the gas-phase oxidative addition RhCl(PF3) + NH3 → RhH(NH2)Cl(PF3) was studied in transition-state theory with Eckart tunneling on r2SCAN-D4//ωB97X-D3(BJ) (remark: the same calculation in ωB97M-V missed its lab check on rates; needs a change of spin, so may be far slower; may be far slower at low pressure), where its log10 of the singlet-channel high-pressure limiting rate coefficient in cm³ molecule⁻¹ s⁻¹ at 100 °C equals -10.2, its log10 of the singlet-channel high-pressure limiting rate coefficient in cm³ molecule⁻¹ s⁻¹ at 200 °C equals -10.9, its log10 of the singlet-channel high-pressure limiting rate coefficient in cm³ molecule⁻¹ s⁻¹ at 300 °C equals -11.3 and its log10 of the singlet-channel high-pressure limiting rate coefficient in cm³ molecule⁻¹ s⁻¹ at 400 °C equals -11.5.

the gas-phase protolysis Rh(cod)Cp + CH3OH → Rh(CH3O)(cod) + CpH (cod: 1,5-cyclooctadiene) was studied in transition-state theory with Eckart tunneling on PW6B95-D3(BJ)//ωB97X-D3(BJ) (remark: the same calculation in ωB97M-V missed its lab check on rates), where its common logarithm of the high-pressure limiting rate coefficient in cm³ molecule⁻¹ s⁻¹ at 100 °C equals -31.7, its common logarithm of the high-pressure limiting rate coefficient in cm³ molecule⁻¹ s⁻¹ at 200 °C equals -28.0, its common logarithm of the high-pressure limiting rate coefficient in cm³ molecule⁻¹ s⁻¹ at 300 °C equals -25.6 and its common logarithm of the high-pressure limiting rate coefficient in cm³ molecule⁻¹ s⁻¹ at 400 °C equals -24.0.